DFT results

* junction between InAs and Al₀.₃₇₅Ga₀.₆₂₅As₀.₀₆₂₅Sb₀.₉₃₇₅ (substrate: InP(001)): HSE06 + spin-orbit coupling conduction band offset of the second layer with respect to the first layer 1.11 eV, valence band offset of the first layer with respect to the second layer -0.521 eV, calculated band gap of the first layer 0.319 eV, calculated band gap of the second layer 0.907 eV
* junction between CdSeTe (Te content 87.5%) and Cd₀.₅Mg₀.₅Se₀.₅Te₀.₅ (substrate: MgTe(110)): HSE06 + spin-orbit coupling conduction band offset of the second layer with respect to the first layer 0.0704 eV, valence band offset of the first layer with respect to the second layer 0.402 eV, calculated band gap of the first layer 1.17 eV, calculated band gap of the second layer 1.64 eV
* junction between Ge and SiGe (Ge content 40.625%) (substrate: Si₀.₇₈₁₂₅Ge₀.₂₁₈₇₅(001)): HSE06 + spin-orbit coupling conduction band offset of the second layer with respect to the first layer -0.255 eV, valence band offset of the first layer with respect to the second layer 0.624 eV, calculated band gap of the first layer 0.570 eV, calculated band gap of the second layer 0.939 eV
* junction between In₀.₅₆₂₅Al₀.₀₆₂₅Ga₀.₃₇₅As and AlAsSb (Sb content 18.75%) (substrate: InP(001)): HSE06 + spin-orbit coupling conduction band offset of the second layer with respect to the first layer 0.625 eV, valence band offset of the first layer with respect to the second layer 0.175 eV, calculated band gap of the first layer 0.691 eV, calculated band gap of the second layer 1.49 eV
* junction between InGaAs (In content 18.75%) and Al₀.₄₃₇₅Ga₀.₅₆₂₅As₀.₉₃₇₅Sb₀.₀₆₂₅ (substrate: GaAs(001)): HSE06 + spin-orbit coupling conduction band offset of the second layer with respect to the first layer 0.534 eV, valence band offset of the first layer with respect to the second layer 0.196 eV, calculated band gap of the first layer 1.03 eV, calculated band gap of the second layer 1.77 eV
* InAs/In0.125Al0.4375Ga0.4375As0.25Sb0.75 on InP(001): HSE06 + spin-orbit coupling conduction band offset of the second layer with respect to the first layer 1.16 eV, valence band offset of the first layer with respect to the second layer -0.380 eV, calculated band gap of the first layer 0.319 eV, calculated band gap of the second layer 1.10 eV
* junction between CdTe and CdMgTe (Cd content 50%) (substrate: CdTe(001)): HSE06 + spin-orbit coupling conduction band offset of the second layer with respect to the first layer 0.468 eV, valence band offset of the first layer with respect to the second layer 0.315 eV, calculated band gap of the first layer 1.27 eV, calculated band gap of the second layer 2.05 eV
* In0.4375Ga0.5625As/In0.1875Al0.8125As0.75Sb0.25 on In0.82Al0.18As(001): HSE06 + spin-orbit coupling conduction band offset of the second layer with respect to the first layer 0.932 eV, valence band offset of the first layer with respect to the second layer 0.175 eV, calculated band gap of the first layer 0.358 eV, calculated band gap of the second layer 1.47 eV
* In0.4375Ga0.5625As0.4375Sb0.5625/AlAs0.125Sb0.875 on InAs(001): HSE06 + spin-orbit coupling conduction band offset of the second layer with respect to the first layer 0.892 eV, valence band offset of the first layer with respect to the second layer 0.298 eV, calculated band gap of the first layer 0.307 eV, calculated band gap of the second layer 1.50 eV
* junction between InGaAs (In content 50%) and InGaP (In content 93.75%) (substrate: InP(001)): HSE06 + spin-orbit coupling conduction band offset of the second layer with respect to the first layer 0.296 eV, valence band offset of the first layer with respect to the second layer 0.417 eV, calculated band gap of the first layer 0.652 eV, calculated band gap of the second layer 1.36 eV
* CaSnO3/Sr0.5Pb0.5Sn0.5Ti0.5O3 on Sr0.5Pb0.5Sn0.5Ti0.5O3(001): a dielectric-dependent hybrid + spin-orbit coupling (remark: this method failed a lab check: barrier for electrons) conduction band offset of the second layer with respect to the first layer 0.474 eV
* In0.1875Ga0.8125As0.6875Sb0.3125/Al0.625Ga0.375As0.625Sb0.375 on InP(001): HSE06 + spin-orbit coupling conduction band offset of the second layer with respect to the first layer 0.706 eV, valence band offset of the first layer with respect to the second layer 0.265 eV, calculated band gap of the first layer 0.569 eV, calculated band gap of the second layer 1.54 eV